Calculated properties

compound & space group & system & theory & remark & spin population summed over all Ga atoms [electrons] & spin population summed over all In atoms [electrons] & spin population summed over all O atoms [electrons] & spin population summed over all W atoms [electrons] & spin population summed over all Zn atoms [electrons] \\
\hline
InGaZnO4 & P2/m & W on In's site next to a vacancy of Zn, Ga and Zn ordered in rows, charge +2, spin 1/2, on the In site with 6 O at a mean 2.19 Å, about C1 symmetry & DD-PBE0 on HSE06 geometries & not fully relaxed & -0.01 & 0.00 & 1.01 & 0.00 & 0.00 \\